Compound; Space group; System; Theory; Remark; Result; experiment
SrZnGa2Sn; Imm2; -; PBEsol; -; "lowest zone-centre optic mode frequency (negative when imaginary) 41.95 1/cm; λ 0.383; electron mean free path λ (300 K) 9.424 nm"; -
CdAgBi; P63mc; -; rev-vdW-DF2; -; lowest zone-centre optic mode frequency (negative when imaginary) 31.50 1/cm; -
ordered Cd0.75Zn0.25O; P-43m; -; HSE06; -; lowest zone-centre optic mode frequency (negative when imaginary) 83.69 1/cm; -
CsVS3; C2221; -; r2SCAN; -; lowest zone-centre optic mode frequency (negative when imaginary) -84.29 1/cm; -
Sr2Au2CoO2S2; I4/mmm; -; r2SCAN; -; lowest zone-centre optic mode frequency (negative when imaginary) -82.90 1/cm; -
caesium iodide (CsI); P63/mmc; -; HSE06; -; lowest zone-centre optic mode frequency (negative when imaginary) 35.88 1/cm; -
Hf2GaB6; P6/mmm; -; PBEsol; -; "lowest zone-centre optic mode frequency (negative when imaginary) 76.32 1/cm; phonon-induced electrical resistivity parallel to the basal plane at 300 K 14.75 μΩ·cm; phonon-limited resistivity along the c axis at 300 K 11.86 μΩ·cm; λ 0.445; electron mean free path λ (300 K) 9.595 nm"; -
Zr2GeC; R3m; -; r2SCAN; -; lowest zone-centre optic mode frequency (negative when imaginary) 99.87 1/cm; -
GaAl2N3; P4/nmm; biaxially strained by -2.4% in the (110) plane; PBEsol; -; "lowest zone-centre optic mode frequency (negative when imaginary) 136.0 1/cm; average lattice thermal conductivity at 300 K 23.95 W/mK; κ_L (⊥ c, 300 K) 27.29 W/mK; lattice thermal conductivity κ_L along c at 300 K 17.26 W/mK; directionally averaged lattice thermal conductivity at 300 K without isotope scattering 24.08 W/mK"; -
LiKHgTe; F-43m; -; PET-OMat-S (machine-learned potential); -; lowest zone-centre optic mode frequency (negative when imaginary) 43.84 1/cm; -
ordered In0.5Al0.25Ga0.25Te; I-42m; -; LDA; -; lowest zone-centre optic mode frequency (negative when imaginary) -28.63 1/cm; -
Cu3Au-type AuAg3; -; -; r2SCAN; -; lowest zone-centre optic mode frequency (negative when imaginary) 95.97 1/cm; -
AgHgAsO4; I-4; -; MACE-MPA-0 (machine-learned potential); -; lowest zone-centre optic mode frequency (negative when imaginary) 22.30 1/cm; -
Ruddlesden-Popper Ba2ZrO4; I4/mmm; at 6 GPa; SOGGA; -; "lowest zone-centre optic mode frequency (negative when imaginary) 92.49 1/cm; mean high-frequency relative permittivity 4.658; static refractive index n(0) averaged over directions 2.158; birefringence n_∥ − n_⊥ relative to the optic axis 0.047"; -
MgTaN2; R-3m; -; PBEsol; -; lowest zone-centre optic mode frequency (negative when imaginary) 212.2 1/cm; -
Zr2Cd; I4/mmm; -; PET-OMAD-S (machine-learned potential); -; lowest zone-centre optic mode frequency (negative when imaginary) 97.77 1/cm; -
YSc2In3S6; C2/m; -; PBEsol; -; lowest zone-centre optic mode frequency (negative when imaginary) 17.54 1/cm; -
CsCl-type potassium hydride; Pm-3m; biaxially strained by -2.4% in the (001) plane; r2SCAN; -; "lowest zone-centre optic mode frequency (negative when imaginary) 476.3 1/cm; mean high-frequency relative permittivity 2.939; static refractive index n(0) averaged over directions 1.714; birefringence n_∥ − n_⊥ relative to the optic axis 0.008"; unstrained KH (Fm-3m): refractive index = 1.453 (at 589 nm, 298 K)
aluminium antimonide (AlSb); P63/mmc; -; HSEsol; -; lowest zone-centre optic mode frequency (negative when imaginary) 111.2 1/cm; -
cesium bromodichloride (CsBrCl2); R-3m; -; PET-MAD-S 1.6 (machine-learned potential); -; lowest zone-centre optic mode frequency (negative when imaginary) 56.49 1/cm; -
Ba2ScRuO6; Fm-3m; -; MACE-MPA-0 (machine-learned potential); not the ground state; lowest zone-centre optic mode frequency (negative when imaginary) 111.1 1/cm; -
ordered W0.5Mo0.5Al; Pmmm; -; PBEsol; -; lowest zone-centre optic mode frequency (negative when imaginary) -109.9 1/cm; -
Ga2TeS; R3m; -; PET-OMat-S (machine-learned potential); -; lowest zone-centre optic mode frequency (negative when imaginary) 54.41 1/cm; -
MgZn4Se5; R3m; -; PET-MAD-S 1.6 (machine-learned potential); -; lowest zone-centre optic mode frequency (negative when imaginary) 35.14 1/cm; -